First-principles data

| Compound | Symmetry | System | Functional | Result |
|---|---|---|---|---|
| Cu3AsSe4 | I-42m | +1.6% uniaxial strain along [001], other dimensions held | PBEsol+SOC | density of states N(E) averaged over approximately E_F ± 0.2 eV 0.329 states/eV per atom |
| YZrGe | P4/nmm | - | r2SCAN+SOC | density of states N(E) averaged over approximately E_F ± 0.2 eV 0.700 states/eV per atom |
| Zr3IrNi2Zn3 | P-62m | - | WC | density of states N(E) averaged over approximately E_F ± 0.2 eV 0.729 states/eV per atom |
| Ta2CoRu5 | I4/mmm | at 3 GPa | HSE06 | density of states N(E) averaged over approximately E_F ± 0.2 eV 0.838 states/eV per atom |
| Y3LuB4 | Cm | - | r2SCAN | density of states N(E) averaged over approximately E_F ± 0.2 eV 0.581 states/eV per atom |
| PtAu | P4/nmm | - | r2SCAN | density of states N(E) averaged over approximately E_F ± 0.2 eV 0.895 states/eV per atom; average Fermi velocity 4.100 10⁵ m/s; direction-averaged Drude plasma frequency 5.940 eV; ω_p (basal plane) 6.422 eV; c-axis Drude plasma frequency 4.832 eV; direction-averaged ρλ 8.614 10⁻¹⁶ Ω m² |
| ScRhPdCu | Pmmm | - | rev-vdW-DF2 | density of states N(E) averaged over approximately E_F ± 0.2 eV 0.582 states/eV per atom; average Fermi velocity 3.979 10⁵ m/s |
| MoSi2-type Ti2Pd | - | +0.75% biaxial strain in the (110) plane | WC | density of states N(E) averaged over approximately E_F ± 0.2 eV 0.658 states/eV per atom; average Fermi velocity 3.973 10⁵ m/s |
| Mg5Y | P4/mmm | - | LDA | density of states N(E) averaged over approximately E_F ± 0.2 eV 0.625 states/eV per atom |
| InGa3BAs5 | R3m | on the lattice of InGa3BP5 | LDA | density of states N(E) averaged over approximately E_F ± 0.2 eV 0.025 states/eV per atom |
| Mo3IrRuAl3 | P3m1 | - | PBEsol | density of states N(E) averaged over approximately E_F ± 0.2 eV 0.418 states/eV per atom; Hill-averaged shear modulus G_H 86.43 GPa; modulus of elasticity (Hill average) 228.0 GPa; C11 341.2 GPa; C12 157.6 GPa; C13 129.3 GPa |
| Ti3CN2 | Cm | - | TPSS | density of states N(E) averaged over approximately E_F ± 0.2 eV 0.827 states/eV per atom |